First-principles data

1. BiSc6Se3S2 (C2/m): DFT-r2SCAN unscreened plasma energy of free electrons 2.64 eV, least unscreened plasma energy over polarisations 1.89 eV, lowest plasmon 18.10 eV, plasmonic quality −ε1/ε2 at 633 nm 0.18, sunlight absorbed by an opaque piece 50 %, daylight through a 10 nm film 55 %
2. RaLaEuZnO5 (Fmmm): DFT-r2SCAN effective density of valence states at 300 K 2.5e+19 per cm³, distance to the next valence band of its spin 0.01 eV, distance to the valence top of the other spin 0.18 eV